Calculated properties

formula & symmetry & method & remark & hole mass (harmonic mean over directions) [m_e] \\
\hline
RbCdInI$_5$Br & P1, triclinic & HSE06 hybrid DFT & doubtful & 1.434 \\